Calculated properties

Q: What does rev-vdW-DF2 give for an ordered monolayer of the carboxylic acid C8H8O2 (R-COOH → RCOO* + ½ H2, R = benzyl) on unmodified ruthenium (0001) (remark: not checked against measurements; a small difference, which magnifies errors)?
A: The grafting energy per additional molecule between grafting densities of 3.17 and 3.97 nm⁻² (negative = favourable) is -2.3 eV and the grafting energy per additional molecule between grafting densities of 3.97 and 4.54 nm⁻² (negative = favourable) is 0.2 eV.